DFT results

formula, case, method, remark, result
Si dangling bond (backed by two Si and one O) near the interface of SiO2 on Si(001) under 1.5% biaxial compression, "0.7 Å into the Si from interface 2, total charge 0, reaction: Si• + H2 → Si-H + H", LC-ωPBE, "one path at one site in one model; the released atom ends up bonded, not free; the same calculation in HSE06 missed its lab check", forward barrier 0.71 eV; reverse barrier 0.63 eV; reaction energy (final less initial state) 0.08 eV
Si dangling bond with three Si back-bonds in the near-interface region of Si(001) covered by HfO2, "0.7 Å into the Si from interface 2, the lower (001) face of Si against HfO2, total charge 0, reaction: among the atoms of Si-H + HCl, a step that breaks Si-H, O-H and Hf-Cl and forms Si-Cl, Hf-Cl, Hf-H and H-H", r2SCAN, one path at one site in one model; a more direct path may be much lower; not checked against measurements, forward barrier 1.48 eV; reverse barrier 1.64 eV